{"formula": "monoclinic ZrO₂", "case": "germanium–silicon complex (GeZr–SiZr), charge -2, atom: O with 1 Si at 1.62 Å and 1 Zr at 2.23 Å, 1.6 Å from the defect", "xc": "r²SCAN", "ground-state partial charge on oxygen from Bader analysis [e]": -1.50, "change in O Bader charge relative to the perfect crystal [e]": -0.20}
{"formula": "pristine tungsten (110) substrate", "case": "surface W atom (bonded to H and 10 W; level with the adsorbate-free surface's top heavy atom) beside intact adsorbed ZrCp(NMe2)3, adsorption density 0.88 nm⁻²", "xc": "r²SCAN on r²SCAN+rVV10 geometries", "remark": "partly dissociated, with a bond stretched by over 18%", "initial-state Bader charge of W (no core hole) [e]": 0.03, "atoms-in-molecules (AIM) charge on W with the core vacancy present and its charge counted [e]": -0.55}
{"formula": "AlH₂(N(CH₃)₃)(ads) → AlH₂(ads) + N(CH₃)₃(ads) on RuAl(110) (Al/Ru-terminated)", "xc": "rev-vdW-DF2", "d(Al–N) at the transition state for the bond being cleaved [angstrom]": 4.07, "transition-state imaginary-mode wavenumber with immobile slab atoms, sign dropped [cm⁻¹]": 67, "Q_ads^TS (Bader, net) [e]": 0.40, "zero-point energy contribution to the forward activation barrier [eV]": -0.08}
{"formula": "2H-WS₂", "case": "nitrogen–niobium complex (NS–NbW), 2H phase, at the experimental lattice parameters, q = 0", "xc": "r²SCAN", "remark": "such values missed their lab check, which had only other elements", "initial-state S 2p core-level binding-energy shift relative to the perfect crystal, averaged over 2 atoms 4.0 Å from the defect center [eV]": -0.14, "initial-state ΔBE(W 4f) vs. defect-free crystal (single atom at r = 4.1 Å from defect center) [eV]": -0.11}
{"formula": "interstitial H in the HfO₂/Ge(001) interface region", "case": "5.3 Å into the Ge from interface 2, the lower (001) face of Ge against HfO2, bonded to 2 Ge at charge +1, bonded to 1 Ge at charge -1, Fermi level at the VBM of Ge, against H2 molecules", "xc": "HISS", "remark": "one site in one model; its depth differs with its charge; not checked against measurements", "formation energy, charge state +1 [eV]": 0.86}
{"formula": "a single Mn adatom on Ta(110) under 3% of biaxial tension", "xc": "r²SCAN+rVV10", "remark": "not checked against measurements", "hopping diffusion barrier E_hop along the lowest-barrier direction [eV]": 0.364}
{"formula": "amorphous In-Ga-Zn oxide (In:Ga:Zn = 1:3:6)", "case": "Zn atom (bonded to 4 O; 3.45 Å from the defect) at an O vacancy holding two H (charge 0; as two H on metals; the missing O was bonded to 3 In and 1 Zn; nearest metals Zn at 2.3 Å, In at 2.3 Å, In at 2.4 Å, In at 2.5 Å and In at 3.0 Å)", "xc": "r²SCAN", "remark": "such values missed their lab check; a learned potential made the glass; the sign means little, as η is near 1", "C_Q (e²qQ/h) of ⁶⁷Zn [MHz]": -19.2, "electric-field-gradient (EFG) asymmetry η": 0.97}
{"formula": "an antiparallel bilayer of H-WTe2 on ZrS2 midway between AbC AcA and AbC BaB stacking", "case": "sites lettered from the bottom, anions in capitals, strained to a common lattice", "xc": "rev-vdW-DF2", "remark": "not checked against measurements; rough, as the gap is nearly or fully closed; sensitive to the choice of valence shells", "energy relative to AbC AcA stacking [meV per unit cell]": 32.95, "interlayer spacing d (between the facing atomic planes) [angstrom]": 3.278}